Computed values

formula; space group; system; method; remark; result
B4 Mo3 Pt1; Pmmm; +1% [100] uniaxial strain; r²SCAN; -; "longest distance from Pt to its first shell of neighbours 2.354 Å; mean transverse strain -0.361 %"
Pd2Pt7AuAg; Cm; +0.5% biaxial strain in the (010) plane; r²SCAN; -; "longest distance from Pt to its first shell of neighbours 2.982 Å; strain normal to the (010) plane -0.784 %"
Co2 Mn3 Ni2 Pt1; Fmm2; (001) plane strained biaxially by +1.2%; GGA-PBEsol; doubtful; "longest distance from Pt to its first shell of neighbours 2.564 Å; strain normal to the (001) plane -1.151 %"
Pt3Si; C2/m; +0.75% biaxial strain in the (001) plane; r²SCAN; -; "longest distance from Pt to its first shell of neighbours 3.138 Å; strain normal to the (001) plane -0.946 %"
Cr3PtAu4; P2/m; -1.2% uniaxial strain along [100]; GGA-PBEsol; -; "longest distance from Pt to its first shell of neighbours 2.836 Å; mean transverse strain 0.487 %"
Mo3RuIrPt; Amm2; -; r²SCAN; -; longest distance from Pt to its first shell of neighbours 2.845 Å
Mo3 Pt5; Pmm2; +2.4% [100] uniaxial strain; r²SCAN; -; "longest distance from Pt to its first shell of neighbours 2.914 Å; mean transverse strain -0.855 %"
PtPdHgIn; Pmmm; at 12 GPa; r²SCAN; -; "longest distance from Pt to its first shell of neighbours 2.969 Å; change in volume -6.538 %"
Al4 Co2 Ni3 Pt3; Pm; pressure: 5 GPa; r²SCAN; -; "longest distance from Pt to its first shell of neighbours 2.761 Å; change in volume -2.609 %"
Al1 Mn1 Pt2; Cmmm; (010) plane strained biaxially by +2%; GGA-PBEsol; not the ground state; "longest distance from Pt to its first shell of neighbours 2.900 Å; strain normal to the (010) plane -2.390 %"
Co1 Fe2 Pt3; Cmmm; pressure: 5 GPa; r²SCAN; -; "longest distance from Pt to its first shell of neighbours 2.697 Å; change in volume -2.117 %"
Pt2Sn3; P21/m; -1.5% biaxial strain in the (010) plane; r²SCAN; -; "longest distance from Pt to its first shell of neighbours 3.388 Å; strain normal to the (010) plane 2.229 %"
Fe1 Mn2 Ni8 Pt1; Cm; (100) plane strained biaxially by +1.6%; GGA-PBEsol; -; "longest distance from Pt to its first shell of neighbours 2.596 Å; strain normal to the (100) plane -1.099 %"
Zr3Pt2Si4; C2/m; +1.5% biaxial strain in the (010) plane; r²SCAN; -; "longest distance from Pt to its first shell of neighbours 2.619 Å; strain normal to the (010) plane -1.517 %"
PtPdSi; Amm2; -; r²SCAN; -; longest distance from Pt to its first shell of neighbours 2.921 Å
Nb1 Pt2 S4 Se2; C2/m; pressure: 4.5 GPa; r²SCAN+D3(BJ); -; "longest distance from Pt to its first shell of neighbours 2.533 Å; change in volume -8.384 %"